compound; space group; case; theory; remark; result
amorphous phase of In-Ga-Zn-O with 4:1:1 cation stoichiometry; -; "O atom (bonded to 3 In; 3.29 Å from the defect) at an O vacancy (charge 0; the missing O was bonded to 1 In, 1 Ga and 2 Zn; nearest metals Ga at 1.6 Å, In at 1.7 Å, Zn at 2.4 Å, Zn at 2.5 Å and Zn at 3.5 Å)"; r²SCAN; "not checked against measurements; a learned potential made the glass; with the core hole its sign may differ"; "initial-state contribution to the O 1s binding energy shift from the average over O atoms in the defect-free film -0.80 eV; initial-state ΔBE(O 1s) vs. the same atom without the defect 0.06 eV"
amorphous phase of In-Ga-Zn-O with 1:3:2 cation stoichiometry; -; O atom (bonded to 1 In, 1 Ga and 2 Zn at 1.86 to 2.22 Å), defect-free, quenched sample 7; r²SCAN; "such values missed their lab check; a learned potential made the glass"; "¹⁷O QCC (C_Q) -3.35 MHz; electric field gradient asymmetry parameter 0.56"
a free-standing (0001) film of 8 cation layers cut from α (corundum, R-3c) Al2O3; -; indexed on a 4.8 × 4.8 × 13.0 Å cell, with 1 × (O replaced by 2 Cl) on each face per 20 Å² cell; r²SCAN+rVV10; "not checked against measurements; the k-mesh can miss a band edge"; E_vac − E_CBM(bulk) averaged over both faces 2.86 eV
gas-phase dissociative electron attachment e⁻ + Ir(MeCp)(C4H6) → Ir(MeCp)⁻ + 1,3-C4H6; -; ligand: butadiene; B2GP-PLYP-D3(BJ)//ωB97X-D3(BJ); not checked against measurements; minimum energy thermochemically required for the reaction at 0 K 3.96 eV
ZrO2 (Pca2₁); -; (011) film at -1% biaxial strain; r²SCAN+rVV10; -; "effective CN of Zr 6.8; average bond length of Zr 2.141 Å; effective CN of O 3.4; average bond length of O 2.139 Å"
GaN(0001)-(2×2):H with N adatoms; -; "reaction B(C2H5)3(g) + H* → B(C2H5)2* + C2H6(g) (exchange with a surface group; the molecule's C atom bonds to the surface group's H atom, and the rest of the molecule stays on the surface) at a surface N adatom, 1.05 nm² cell"; RPBE//r²SCAN+rVV10; not checked against measurements; "reactant adsorption energy (negative if bound) 0.20 eV; reaction energy from separated reactants to separated products -0.67 eV; reaction energy from separated reactants to adsorbed products, before desorption -0.39 eV; desorption energy of the volatile product -0.28 eV"
the gas-phase abstraction Ni(tmeda)Cl2 + H → Ni(CH3N(CH3)CH2CHN(CH3)CH3)Cl2 + H2; -; tmeda: tetramethylethylenediamine; ωB97X-D3(BJ); -; "length of the first reactant's carbon–hydrogen bond undergoing reaction 1.11 Å; Mayer bond order in reactant 1 of the C–H bond involved in the reaction 0.93; Ni Hirshfeld charge (first reactant) 0.28 e; Hirshfeld charge of the reaction-site C atom in the first reactant -0.02 e"
amorphous Si3N4 (NH2: 4.3 nm⁻², NH: 4.3 nm⁻²); -; "F atom (bonded to Hf; accepting an H bond from N; F-Hf 1.95 Å) of intact adsorbed HfF4, coverage 0.86 per nm²"; r²SCAN on r²SCAN+rVV10 geometries; "one small patch, and a learned potential made the glass; the surface is metastable, as it has a lower form"; "Bader charge on F in the ground state -0.74 e; F Bader charge (core-hole state, incl. hole charge) 0.03 e; increase in the adsorbate's Bader electron population with the core hole (an overestimate of the charge transfer) 0.14"
gas-phase dissociative electron attachment e⁻ + ZrF3(NMe2) → ZrF3⁻ + NMe2; -; -; r²SCAN-D4//ωB97X-D3(BJ); not checked against measurements; minimum energy thermochemically required for the reaction at 0 K 2.85 eV
zinc-blende gallium phosphide; -; Zn_Ga defect, charge -1, no free-carrier scattering, 1e20 defects/cm³; HSE06 (partly with r²SCAN force constants) + T-matrix and Boltzmann transport; "the same calculation in r2SCAN missed its lab check on dopants that give free carriers; the defect's scattering is probably a little low"; "avg. phonon-defect scattering rate (ΔIFC only, f = 0.5 THz) 0.0013 ns⁻¹; avg. phonon-defect scattering rate (ΔIFC only, f = 1 THz) 0.023 ns⁻¹; avg. phonon-defect scattering rate (ΔIFC only, f = 1.5 THz) 0.14 ns⁻¹; avg. phonon-defect scattering rate (ΔIFC only, f = 2 THz) 0.85 ns⁻¹; avg. phonon-defect scattering rate (ΔIFC only, f = 3 THz) 19 ns⁻¹"
thermal ALD of CoSi2 on Si-terminated CoSi2(111) from CoCp(CO)2, then SiH4, then H2; -; doses: 10 Pa for 2 s then 100 Pa for 10 s then 100 Pa for 10 s, with 5 s purges; a mean-field microkinetic model on optB88-vdW//rev-vdW-DF2 (worse than guessing on published processes); "this model missed its lab check; growth from the precursor alone may be false; the model has no sink for the precursor's carbon, so any that stays limits growth"; bottom of the ALD process temperature window, scan of 50–400 °C 375 °C
lutetium–bismuth neutral-atom pair in isolation; -; lowest electronic state found, relative to the separate atoms; scalar-relativistic ωB97M-V; "not checked against measurements; lacks spin-orbit coupling, which matters here"; "interaction energy at a separation of 2 Å 4.457 eV; interaction energy at a separation of 2.2 Å 0.571 eV; interaction energy at a separation of 2.4 Å -1.105 eV; interaction energy at a separation of 2.6 Å -1.595 eV"
Te(tBu)2 adsorbed on α-cristobalite SiO2(101) with 4.9 single silanols per nm²; -; coverage 0.61 per nm², intact; r²SCAN+rVV10; -; "net charge of the adsorbed species by Bader partitioning 0.12 e; ΔE_vac on adsorption -0.63 eV"
gas-phase reaction SiCl3(acac) → SiCl2(acac) + Cl; -; acac: acetylacetonato; a collision-limit estimate on PBE0-D3(BJ); not checked against measurements; "upper bound on log10(k∞/s⁻¹) at 200 °C -13.7; upper bound on log10(k∞/s⁻¹) at 300 °C -8.3; upper bound on log10(k∞/s⁻¹) at 400 °C -4.6"
L12 Ni3Ge; -; r2SCAN structure; r²SCAN + SOC + Boltzmann transport with a constant mean free path; not checked against measurements; "transverse orbital magnetoresistance ratio averaged over three axes for field times mean free path of 100 T nm 0.74 %; transverse orbital magnetoresistance ratio averaged over three axes for field times mean free path of 1000 T nm 33 %; orbital Δρ_∥/ρ_0 averaged over three axes at Bℓ = 100 T·nm 0.12 %; orbital Δρ_∥/ρ_0 averaged over three axes at Bℓ = 1000 T·nm 2.5 %"
an isolated pair of neutral Ne and Hf atoms; -; lowest electronic state found; scalar-relativistic r²SCAN; -; "highest occupied orbital eigenvalue ε_H at 0.25 Å -3.80 eV; highest occupied orbital eigenvalue ε_H at 0.3 Å -4.40 eV; highest occupied orbital eigenvalue ε_H at 0.35 Å -5.53 eV; highest occupied orbital eigenvalue ε_H at 0.4 Å -5.94 eV; highest occupied orbital eigenvalue ε_H at 0.45 Å -5.10 eV; highest occupied orbital eigenvalue ε_H at 0.5 Å -4.32 eV"
amorphous InGaZnO4; -; "O atom (bonded to 1 In, 1 Ga and 1 Zn; 3.30 Å from the defect) at interstitial H (charge -1; as H on metal; nearest metals Zn at 1.7 Å, Zn at 1.7 Å, Zn at 2.6 Å, Zn at 2.8 Å and Zn at 3.3 Å)"; LAK on r²SCAN geometries; "such values missed their lab check; a learned potential made the glass; usually not the lowest form at this charge; includes a lasting rearrangement of the glass"; ¹⁷O QCC (C_Q) 4.70 MHz
alpha-germanium; -; (Sb_Ge–V_Ge) defect complex, net spin 1 μB at charge -2 and 0 μB at charge -3; DD-r²SCAN; "less sure for a partly filled level; depends on the cell's size; such values missed their lab check"; "vertical optical emission energy, conduction band to defect, charge -2 before capture 0.12 eV; vertical optical transition energy for electron ionization at q = -3 0.20 eV; vertical photoluminescence energy for hole capture at charge -3 0.50 eV; Franck-Condon photoionization energy for hole release from charge -2 0.59 eV"
gaseous Fe(chd)(CO)2⁻; -; doublet, anion of: dicarbonyl(1,3-cyclohexadiene)iron; ωB97X-D3(BJ); -; "shortest center-to-ligand Fe-C distance 1.741 Å; largest Fe–C separation between centre and ligand 2.127 Å; C–Fe–C angle 99 °; smallest C-Fe-chd angle 126 degrees; largest C-Fe-chd angle 131 degrees"
an isolated pair of neutral F and Mn atoms; -; lowest electronic state found; scalar-relativistic r²SCAN; -; "highest occupied orbital eigenvalue ε_H at 0.125 Å -6.10 eV; highest occupied orbital eigenvalue ε_H at 0.15 Å -6.06 eV; highest occupied orbital eigenvalue ε_H at 0.2 Å -4.57 eV; highest occupied orbital eigenvalue ε_H at 0.25 Å -4.58 eV; highest occupied orbital eigenvalue ε_H at 0.3 Å -4.94 eV; highest occupied orbital eigenvalue ε_H at 0.35 Å -5.34 eV"
a single Ru adatom on one layer of pseudomorphic Pd on Cu(100); -; -; transition-state theory on r²SCAN+rVV10; "not checked against measurements; the adatom is metastable, as it's lower once it enters or rearranges the surface; the adatom is partly embedded, or the surface buckles under it; probably depends on the cell's size; the added element's arrangement is assumed"; "hopping rate per path in the easiest direction at 25 °C 3100 s⁻¹; hopping rate per path in the easiest direction at 100 °C 210000 s⁻¹; hopping rate per path in the easiest direction at 250 °C 2.4e+07 s⁻¹; hopping rate per path in the easiest direction at 400 °C 3.4e+08 s⁻¹"
reaction Mo(CH2CHCH2)Cp(CO)2* + O* → Mo(CH2CHCH2)Cp(CO)* + CO2* on Mo(321); -; -; RPBE//rev-vdW-DF2; "the barrier may be far too high, as the path may not begin at the reactant's lowest pose; only an estimate, as no saddle converged"; activation energy relative to the separately adsorbed reactants 3.07 eV
the gas-phase dissociative electron attachment e⁻ + WSCl → WCl⁻ + S; -; -; CCSD(T)//ωB97X-D3(BJ); not checked against measurements; minimum energy thermochemically required for the reaction at 0 K 3.91 eV
amorphous In-Ga-Zn oxide (In:Ga:Zn = 4:2:3); -; "O atom (bonded to 1 In, 1 Ga and 1 Zn; 3.99 Å from the defect) at interstitial H (charge +1; as a hydroxyl; nearest metals Zn at 2.5 Å, Zn at 2.5 Å, In at 2.5 Å, Ga at 2.8 Å and Ga at 2.8 Å)"; r²SCAN; "not checked against measurements; a learned potential made the glass; without the cell's charged background, about 0.2 eV higher per unit of positive charge; with the core hole its sign may differ"; "initial-state contribution to the O 1s binding energy shift from the average over O atoms in the defect-free film 0.12 eV; initial-state ΔBE(O 1s) vs. the same atom without the defect 0.08 eV"
one adsorbed Hf atom on the bare (100) surface of TiN; -; -; transition-state theory on rev-vdW-DF2 with r²SCAN+rVV10's prefactor; "the same calculation in r2SCAN+rVV10 missed its lab check on barriers; the program warned about an electronic state; only a scale, as the barrier is under 3 kT"; hopping rate per path in the easiest direction at 400 °C 7.9e+10 s⁻¹
vacancy-compensated Al-doped Pca2₁ ZrO2, Al on 6.25% of cation sites and vacancies on 1.56% of O sites; -; stress-free, one quasi-random Zr30Al2O63 cell, single domain, axis 1 the long one and 3 along the polarization as counted from fluorite; r²SCAN+rVV10; "not checked against measurements; functionals disagree widely"; "piezoelectric charge coefficient (d33) -2.1 pm/V; effective piezoelectric coefficient d33,f of a clamped film along c -4.19 pm/V"
tungsten; Im-3m; impurity-diffusion jump of one iron atom into a neighboring tungsten vacancy, 2.74 Å jump with fractional vector 0.5, 0.5, 0.5; r²SCAN + a wind-force scattering model; "this method missed its lab check; its sign is often wrong in transition metals"; K (= Z*_w·ρ, j ∥ jump direction, negative along the electron flow) -82 μΩ-cm
amorphous In-Ga-O with In:Ga = 2:1; -; "O atom (bonded to 2 In and 1 Ga; 2.92 Å from the defect) at an O vacancy (charge 0; the missing O was bonded to 2 In and 1 Ga; nearest metals In at 1.7 Å, In at 1.7 Å, Ga at 2.6 Å, Ga at 3.1 Å and Ga at 3.3 Å)"; LAK on r²SCAN geometries; "such values missed their lab check; a learned potential made the glass; it may ionize in a larger cell"; ¹⁷O QCC (C_Q) 4.88 MHz
reaction Ru(C6H6)(chd)* → Ru(cyclo[CH2CHCHCHCHCH])(C6H6)* + H* on Ru(0001) precovered with 10.1 H per nm²; -; 1.59 nm² cell, chd: 1,3-cyclohexadiene; harmonic transition-state theory on optB88-vdW//rev-vdW-DF2; "the same calculation in rev-vdW-DF2 missed its lab check on clean surfaces' barriers; the search may have missed a lower arrangement of the layer; may be too fast, as any rise to the separated fragments isn't counted"; "log10 k_fwd (s⁻¹) at 200 °C 2.9; log10 k_fwd (s⁻¹) at 300 °C 4.6; log10 k_fwd (s⁻¹) at 400 °C 5.8"
reaction intermediate of MoO2I2 + Al(CH3)2Cl → MoO2ClI + Al(CH3)2I (ligand exchange, gas phase); -; singlet, with both the old and the new bonds; ωB97X-D3(BJ); -; "d(Al–I) for the bond formed by the reaction 2.67 Å; Mayer bond order (MBO) of the Al–I bond created during the reaction 0.50"
Co_3/GaAs(110) (clean surface); -; lowest form found, including any reaction with the surface; r²SCAN+rVV10; "an atom lies within the surface; it reacts with the surface, and a lower structure may well be missing; its magnetic state differs between methods"; "smallest Co-Co separation within the cluster 2.37 Å; nearest-neighbor distance to a surface Ga atom 2.35 Å; sum of the Bader charges of the cluster atoms 0.64 e; cluster net spin magnetic moment from Hirshfeld analysis 5.0 Bohr magnetons; cluster adhesion energy referenced to the unrelaxed gas-phase cluster in its supported shape (positive means bound) 7.10 eV"
InP; -; Er replacing In, charge-neutral; PBEsol (partly with r²SCAN force constants) + T-matrix and Boltzmann transport; the same calculation in r2SCAN missed its lab check; "κ_lat(300 K) at a defect concentration of 1×10¹⁷ cm⁻³ 50.8 W/m-K; lattice thermal conductivity (LTC) with 1 × 10^18 defects/cm^3 at T = 300 K 48.0 W/m-K; lattice thermal conductivity at 300 K for a defect concentration of 1 × 10¹⁹ cm⁻³ 36.2 W/m-K; lattice contribution to the thermal conductivity at 300 K with 1 × 10²⁰ defects per cm³ 20.4 W/m-K; phonon thermal conductivity at 300 K and a defect density of 1 × 10²¹ cm⁻³ 9.25 W/m-K"